mBJ run on S2 Se3 Sn5 (C2/m) (remark: doubtful: the k-points may have missed a band edge, or a crossing of bands) finished: calculated VBM–CBM gap = 0.21 eV
HSE06@PBE run on Ge3 Se2 Sn1 Te2 (Pm), -1.5% biaxial strain in (001), no Poisson relaxation finished: calculated VBM–CBM gap = 0.37 eV
B3LYP run on Al7 As2 P3 Sb2 (R3m), -4.5% equibiaxial strain in (0001) finished: calculated VBM–CBM gap = 0.73 eV
GW (G0W0@PBE) run on α-GeSe finished: calculated VBM–CBM gap = 0.83 eV [experimental value: band gap 1.1 eV (orthorhombic, indirect)]
GGA-PBEsol run on Pt2NiCuAl5 (P3m1), at 1.5 GPa finished: calculated VBM–CBM gap = 0.00 eV
LAK run on TiCd (P4/nmm) finished: calculated VBM–CBM gap = 0.00 eV
PBEsol+U run on CrVO4 (chromium vanadium oxide) (P-42_1m), +2.4% biaxial strain in (100), no Poisson relaxation finished: calculated VBM–CBM gap = 0.64 eV [experimental value: unstrained CrVO4 (phase II): band gap 2.6 eV]
optB88-vdW run on Ni-Al compound NiAl2 (P-3m1), -0.8% axial strain in the [0001] direction finished: calculated VBM–CBM gap = 0.00 eV